Q: What does HSE06 give for orthorhombic GaCrSiO5 [Pnma]?
A: The theoretical E_gap is 4.87 eV.

Task: estimate the r2SCAN result for trigonal Pt3AuPb4 [P-3m1].
Answer: net magnetization 0.00 μB per atom

Task: estimate the HSE06 result for triclinic ordered Sn0.25Ge0.75Se2O6 [P-1].
Answer: theoretical Eg^SOC 5.77 eV

Task: estimate the r2SCAN+rVV10 result for a neutral Ge vacancy in Be2CdGe5As2Te2 [P-4m2].
Answer: total magnetic moment difference (cell with one vacancy minus perfect cell) 0.00 μ_B

Task: estimate the r2SCAN result for monoclinic W3MnIr4 [P2/m].
Answer: bulk elastic modulus 308 GPa

Q: What does r2SCAN+rVV10 give for tetragonal ZnBeTe2 [I-42d]?
A: The theoretical smallest direct band-gap energy Eg,dir is 2.41 eV.

Q: What does r2SCAN+U+rVV10 give for rhombohedral Pb2Mn3O8 [R-3m]?
A: The area-normalized exfoliation energy is 22.7 meV Å⁻² and the non-dispersion part of the exfoliation energy is 5.8 meV Å⁻².

Q: What does DD-RSH-CAM with spin-orbit coupling give for orthorhombic Li3Ta8Ir8Al3Sn5 [Pmm2]?
A: The theoretical difference between the lowest direct and fundamental band gaps (E_dir − Eg) in DD-RSH-CAM is 0.47 eV.

Q: What does r2SCAN give for orthorhombic NaTaNb12O33 [Amm2]?
A: The crystallographic density Dx is 4.42 g/cc, the energy above the lowest-energy combination of other phases is 29 meV atom⁻¹ and the cohesive energy is 6.69 eV atom⁻¹.

Q: What does r2SCAN give for cubic YIr3B [Pm-3m]?
A: The crystallographic density Dx is 15.17 g/cc, the cohesive energy is 7.03 eV atom⁻¹ and the density of states at the Fermi level is 0.47 per eV per atom.

Q: What does r2SCAN give for orthorhombic BaCu2S2?
A: The net magnetization is 0.00 μB per atom.

Task: estimate the r2SCAN+rVV10 result for the (201) surface of Ir4Si3As2Te3 [P1] (remark: may be polar).
Answer: specific surface energy 1.42 J m⁻²

Q: What does HSE06 give for tetragonal BaO2 [I4/mmm]?
A: The theoretical smallest direct band-gap energy Eg,dir is 3.82 eV and the theoretical Eg^SOC is 3.81 eV.

Q: What does r2SCAN+rVV10 give for monoclinic Rb3Sc8S12 [P2/m]?
A: The V/N is 22.5 Å^3/atom.

Q: What does r2SCAN give for orthorhombic Rb2Ir2PtGe3 [Cmcm]?
A: The E_f is -0.37 eV atom⁻¹.

Q: What does r2SCAN, harmonic give for cubic PdSn2 [F-43m]?
A: The r2SCAN wavenumber of the lowest Γ-point optical phonon (negative when imaginary) is 34 cm-1, the highest optical phonon frequency at the Gamma point calculated with r2SCAN without LO/TO splitting is 160 cm-1, the lowest r2SCAN phonon frequency at zone-boundary points q = G/2 (negative if imaginary) is 26 cm-1, the r2SCAN most negative phonon frequency (0 if no imaginary modes) is 0 cm-1, the highest r2SCAN phonon frequency is 160 cm-1 and the mode-averaged phonon frequency ω_avg from the r2SCAN meta-GGA is 99 cm-1.